DFT results

crystal; symmetry; functional; remark; formation energy [eV per atom]
TiTeSe; Cm; rVV10; -; -0.9
CoNi3; I4/mmm; DFT-HSE06; doubtful: it relaxed to a cell whose proportions differ from the given one's by over 8%; -0.1
Hf4BN; Cmmm; DFT-HSE06; doubtful: it includes the strain energy of another functional's geometry; -0.8
BaPdF6; Fm-3m; DFT-r2SCAN; -; -2.5
Ca2AsPS6; R3; rVV10; -; -1.1
Sr2CuO2Cl; R-3m; DFT-PBEsol; -; -2.2
LaNiBi; P63/mmc; optB88-vdW; -; -0.5
Ca2Pt3Au3Al4; Cmmm; PET-OMAD-S (machine-learned potential); -; -0.8
Li2ThBr6; P-31m; SCAN; doubtful: it includes the strain energy of another functional's geometry; -2.0
ZnSnO3; Amm2; DFT-PBEsol; -; -1.3
WNbO4; Imm2; SOGGA; -; -2.0
Mg2SeTe; P4/mmm; DFT-PBEsol; -; -1.0
CrRh; P4/mmm; OFR2; -; 0.0
In3Al2N5; I-4m2; r2SCAN+D4; -; -0.7
MgTi2Mo; P4/mmm; PET-OMat-S (machine-learned potential); -; 0.0
Zr3IrZnNiAl3; P-6; PET-OMat-S (machine-learned potential); doubtful: it relaxed to a cell whose proportions differ from the given one's by over 8%; -0.7